DFT results

Crystal, Symmetry, Case, Functional, Remark, Result, measured
tetragonal Hf2Pd, I4/mmm, (103) surface, r2SCAN+rVV10, -, E_surf 2.0 J/m², -
tetragonal SbSc2, P4/nmm, -, r2SCAN+rVV10, the magnetic order is undecided, total magnetic moment per atom 0.1 μ_B/atom, -
orthorhombic BaCdF6Zn, Cmc21, "ion: Mn2+, site: Cd", "r2SCAN+U, scaled to measurement", -, photoluminescence (PL) emission energy of divalent manganese from r2SCAN with a Hubbard U correction 2.18 eV, -
tetragonal Au2Ti, I4/mmm, -, DFT-PBE, -, total magnetic moment per atom 0.0 μ_B/atom, -
rhombohedral BiBr2La2, R-3m, -, vdW-DF3-opt2, -, computed bandgap 0.0 eV, -
"GaAs, doped with 10^17.3 cm⁻³ Mg, grown at 600 °C with anion share 0", -, -, VASP (PBEsol with hybrid band edges), -, log10 p (cm^-3) 17.27; acceptor energy level 0.0203 eV; log₁₀ of the concentration of compensating charges in cm⁻³ 14; thermodynamic supersaturation -0.104 eV, -
monoclinic AcCuSe2, P21/c, -, DFT-HSE06, -, computed bandgap 1.9 eV, -
CsN3, C2/m, -, r2SCAN+rVV10, -, E_f -0.2 eV atom⁻¹, CsN3 (I4/mcm): formation enthalpy -9.92 kJ/mol
rhombohedral Ba3Cu2H8, R-3m, -, "the study of doping limits (r2SCAN, against HSE06's band edges)", -, "Fermi-level limit for hole doping, measured upward from the top of the valence band 1.42 eV; n-type pinning energy below the CBM 0.81 eV; max(n-type doping limit below CBM, p-type doping limit above VBM) 1.42 eV", -
Sc2Co3Si5, P4/mnc, -, DFT-r2SCAN, -, density 5.09 g/cc; energy above the lowest-energy combination of other phases 17 meV atom⁻¹; D(EF) 0.35 per eV per atom, -
trigonal Cd2F6Hg, P-3m1, -, r2SCAN+rVV10, -, computed bandgap 2.5 eV, -
GaCl, Cmcm, -, r2SCAN+rVV10, -, density 3.69 g/cc; atomisation energy per atom 2.96 eV atom⁻¹, -
rhombohedral O4RaU, R-3m, (01-12) surface, r2SCAN+rVV10, -, VBM depth below vacuum 5.4 eV, -
orthorhombic S3SnZn, Cmc21, -, r2SCAN+rVV10, -, density 4.30 g/cc; energy above the lowest-energy combination of other phases 103 meV atom⁻¹; atomisation energy per atom 3.48 eV atom⁻¹, -
Ga-doped Si with a doping level of 10^17.5 cm⁻³ and a growth temperature of 720 °C, -, -, "HSE (25% exact exchange in Si, 33% in Ge) defect energies with mass action", -, log10 p (cm^-3) 17.42, -
Li2TiCl6, C2/m, (001) surface, r2SCAN+rVV10, -, E_surf 0.1 J/m², -
tetragonal Al2Ga2Sm, I4/mmm, -, DFT-r2SCAN, -, E_f -0.5 eV atom⁻¹, -
AcPd2P2, I4/mmm, (103) surface, RPBE, -, "H adsorption energy (RPBE) 0.05 eV; CO adsorption energy using the revised PBE functional of Hammer, Hansen and Nørskov -0.35 eV; E_ads(H) − E_ads(CO) (RPBE) 0.40 eV", -
hexagonal AsBaCu, P63/mmc, (10-11) surface, DFT-PBE, -, E_surf 0.6 J/m², -
equimolar H/OLi/SH monolayer on the silicon face of cubic SiC(111) under a strain of −3%, -, -, our DFT code (r2SCAN), -, ionisation potential 4.18 eV, -
monoclinic Si2YZr, P21/m, -, DFT-PBE, -, density 5.01 g/cc; energy above the lowest-energy combination of other phases 29 meV atom⁻¹; atomisation energy per atom 5.75 eV atom⁻¹; D(EF) 0.42 per eV per atom, -
magnesite (CMgO3), R-3c, -, DFT-r2SCAN, -, E_f -2.2 eV atom⁻¹, formation enthalpy -266 kcal/mol (298 K)
"Si: the Si(001) surface with 1 C, 1 O and 2 H added, and 1 Si removed, structure 3388bb", -, -, our DFT code (PBEsol), -, energy referenced to the starting point -0.38 eV, -
orthorhombic AuPtZr, Pnma, -, DFT-r2SCAN, -, total magnetic moment per atom 0.0 μ_B/atom, -
BaTh4IrPt4, Cmcm, -, r2SCAN+rVV10, -, density 13.55 g/cc; energy above the lowest-energy combination of other phases 8 meV atom⁻¹; atomisation energy per atom 7.12 eV atom⁻¹; D(EF) 0.63 per eV per atom, -
orthorhombic AcB4NO6, Pmn21, (010) surface, DFT-r2SCAN, -, VBM depth below vacuum 5.9 eV, -
Ag deposited on strained Pd(100) (ε = +2%) at 280 K with a flux of 0.5 ML/s, -, -, VASP (PBE), -, terrace diffusion barrier 0.507 eV; activation energy for step descent 0.491 eV; decimal logarithm of the island density per square centimetre 13.04; exposed seed area fraction after 1 ML of deposition 19.4 %; proportion of atoms substituted into the seed layer by exchange 0.0 %, -
BaIr2B2, I4/mmm, -, r2SCAN+rVV10, -, volume 18 Å^3/atom, -
"(Zn, Te)-codoped GaSb (10^19.65 and 10^17.85 cm⁻³, respectively) grown at 525 °C with anion share 1 under a hydrogen partial pressure of 10^−1 bar and post-annealed at 400 °C", -, -, HSE (33% exact exchange) defect energies in mass action, -, log10 p (cm^-3) 19.64; log₁₀ of the concentration of compensating charges in cm⁻³ 17.44; solid solubility as log10(atoms/cm³) 20.49; thermodynamic supersaturation -0.144 eV, -
monoclinic ordered InGa0.5Al0.5O3, Pm, -, DFT-r2SCAN, -, volume 11 Å^3/atom, -
half-Heusler NiSbY, -, "(210) surface, spin polarization neglected", r2SCAN+rVV10, -, E_surf 1.6 J/m², -
Th2N2SeBr, Cmce, -, DFT-r2SCAN, -, density 8.58 g/cc; energy above the lowest-energy combination of other phases 44 meV atom⁻¹; atomisation energy per atom 6.25 eV atom⁻¹, -